First-principles data

According to r2SCAN+rVV10, the reaction B-O + H2 → B-H + H-O of one molecule with one B-O bond in borosilicate glass with four B to 15 Si (modelled as Si30B8O72) (at one 1.36 Å bond picked as typical, with the attacked B bonded to 3 O, and the leaving O to 1 B and 1 Si at an angle of 149° to the bond, with the molecule beside it, before it reacts) (remark: the glass is a bond-switching model) has a distance between the attacked B and the leaving O of 1.36 angstrom, a distance from the molecule-derived attacking H to the attacked B site of 3.24 angstrom, a distance between the attacking H of the molecule and the transferred H of 0.74 angstrom and a distance between the leaving O and the transferred H of 2.79 angstrom.